DFT results

| formula | space group | system | functional | result |
|---|---|---|---|---|
| tetragonal InHg2CuS4 | I-42m | - | r2SCAN | magnetization M 0.00 Bohr magnetons per atom |
| monoclinic Al4CdAs4S | Cm | temperature: 300, grain: 20 | r2SCAN | lattice thermal conductivity along the most conductive direction at room temperature (BTE, r2SCAN) 15.37 W m-1 K-1; mean κ_lat at room temperature with no phonon–isotope scattering (r2SCAN phonon BTE) 11.88 W m-1 K-1; fractional four-phonon contribution to the inverse lifetime of heat-carrying phonons at room temperature from Boltzmann transport theory at the r2SCAN level 12.4 %; phonon mean free path at 50% cumulative lattice thermal conductivity at room temperature (BTE, r2SCAN) 178.2 nm; lattice thermal conductivity along the a axis at room temperature from the Boltzmann transport equation with r2SCAN 10.14 W m-1 K-1; b-axis κl at room temperature obtained by solving the BTE with the r²SCAN functional 15.37 W m-1 K-1 |
| Sc5GeS5 | C2/m | - | r2SCAN | E_form -1.98 eV atom⁻¹ |
| C49 HfSi2 | Cmcm | - | r2SCAN | E_form -0.56 eV atom⁻¹ |